Computed values

We ran HSE06 on ZnWN₂ (No. 186) and found that its formation energy from the elements is -0.31 eV per atom.